DFT results

Task: estimate the B3LYP-D4/C-PCM with no outer waters result for aqueous [Au(C10H13N2O8)(OH)]⁻ (distorted square pyramidal, singlet, ligand bound by 2 amine N and 2 carboxyl O, protonated at carboxyl O; ligand, in any protonation state: ethylenediaminetetraacetate).
Answer: shortest bond length from Au to the ligand's carboxyl O 2.008 Å, longest bond length from Au to the ligand's carboxyl O 2.035 Å, shortest bond length from Au to the ligand's amine N 2.084 Å, longest bond length from Au to the ligand's amine N 2.669 Å and bond length from Au to hydroxide 2.001 Å